{"formula": "surface step Ir(acac)3* → Ir(CH₃C(O)CC(CH₃)O)(acac)2* + H* on a slab of Ir(111) carrying 15.5 preadsorbed Zn atoms per nm²", "case": "1.61 nm² cell, acac: acetylacetonate", "xc": "harmonic transition-state theory on r²SCAN+rVV10//rev-vdW-DF2", "remark": "the same calculation in rev-vdW-DF2 missed its lab check on clean surfaces' barriers; the barrier may be too high, as the path starts above the reactants' lowest state; may be too fast, as any rise to the separated fragments isn't counted", "log10 of the forward rate constant in s⁻¹ (200 °C)": -11.2, "log10 of the forward rate constant in s⁻¹ (300 °C)": -7.4, "log10 of the forward rate constant in s⁻¹ (400 °C)": -4.7, "log10 of the reaction probability per collision from the gas (300 °C)": -20.6}
{"formula": "clean AlSb(110)", "case": "reaction SiH4(g) → SiH3* + H* (dissociative adsorption; SiH3 goes to the Sb atom and H to the Al atom) at two bonded surface atoms (bare Al and bare Sb), 1.61 nm² cell", "xc": "RPBE//r²SCAN+rVV10", "remark": "r2SCAN+rVV10 missed its lab check on barriers", "activation barrier (from the adsorbed state) [eV]": 1.03, "transition-state energy (relative to the separated reactants) [eV]": 1.07, "reverse barrier [eV]": 1.13, "overall barrier (largest rise from any state to a later one) [eV]": 1.07}
{"formula": "hydroxylated hexagonal La2O3(0001), with 10.0 OH per nm²", "case": "surface O atom (bonded to H and 3 La, and to Hf of the adsorbate; donating an H bond to N; 0.2 Å below the adsorbate-free surface's top heavy atom) beside the adsorbed product of the step O-Hf(NEtMe)3* + H2O → O-Hf(NEtMe)2(OH)* + HNEtMe (earlier: Hf(NEtMe)4 binds at O-H and loses NEtMe as HNEtMe), coverage 0.83 per nm²", "xc": "r²SCAN ΔSCF on r²SCAN+rVV10 geometries", "remark": "its lab check passed, but had no case like this; one of several forms of this termination; the surface is metastable, as it has a lower form; the substrate's O line converged slowly; the product may have lower forms; a little less sure, as it converged slowly", "core-level O 1s binding-energy shift (relative to the substrate's own line) [eV]": 1.85, "final-state (screening) part of the O 1s shift (relative to the substrate's own line) [eV]": 1.01}
{"formula": "β-Ga2O3", "sg": "C2/m", "case": "Bi on Ga's site, on the Ga site with 6 O neighbours at a mean 2.00 Å, net spin 0 μB at charge +2 and 1 μB at charge +1", "xc": "DFT-r2SCAN", "remark": "such energies were too low in their lab check", "vertical emission energy if radiative (electron capture at charge +2) [eV]": 0.81, "vertical photoionization energy (electron release from charge +1) [eV]": 2.94}
{"formula": "ZrCl4 adsorbed on GaN(0001), with H on three in four of the top Ga atoms", "case": "coverage 0.95 per nm², intact", "xc": "HSE06-D3//r²SCAN+rVV10", "remark": "not checked against measurements; the slab has an unscreened polarization field; a bond of the surface opens", "adsorption energy (negative if bound) [eV]": -2.47}
{"formula": "romarchite (tin monoxide)", "case": "O-site vacancy paired with a N-on-O substitution (V_O–N_O), charge state -1", "xc": "DFT-r2SCAN", "remark": "such values missed their lab check", "initial-state O 1s binding-energy shift from the perfect crystal (one atom 2.9 Å from the defect's centre) [eV]": -0.13, "initial-state O 1s binding-energy shift from the perfect crystal (one atom 3.0 Å from the defect's centre) [eV]": -0.15, "initial-state O 1s binding-energy shift from the perfect crystal (mean over 2 atoms 3.1 Å from the defect's centre) [eV]": -0.28, "initial-state O 1s binding-energy shift from the perfect crystal (one atom 4.1 Å from the defect's centre, the lower in value of 2 sorts there) [eV]": -0.28, "initial-state O 1s binding-energy shift from the perfect crystal (one atom 4.1 Å from the defect's centre, the higher in value of 2 sorts there) [eV]": -0.13, "initial-state O 1s binding-energy shift from the perfect crystal (mean over 2 atoms 4.8 Å from the defect's centre) [eV]": -0.20}
{"formula": "tantalum (Ta)", "sg": "Im3̄m", "case": "substitutional Cd impurity (Cd_Ta)", "xc": "PBEsol on r²SCAN geometries", "remark": "not checked against measurements", "solution energy (against bulk Cd) [eV]": 0.78}
{"formula": "strontium titanate (SrTiO₃)", "sg": "Pm3̄m", "case": "(100) facet, cubic perovskite structure, 15.6 Å slab, relaxed in the 1×1 cell, cut between atomic planes 1.95 Å apart, with Sr and O outermost on one side and Ti and O on the other, on the side cut with Sr and O outermost, for the Sr atom 0.21 Å below the outermost atom", "xc": "DFT-r2SCAN", "remark": "in r2SCAN the structure is unstable, or nearly so, even before it's strained; may depend on the slab's thickness", "outward displacement from the bulk site [Å]": -0.20, "lateral displacement from the bulk site [Å]": 0.00, "Bader charge [e]": 1.61, "shortest Sr-O distance [Å]": 2.615}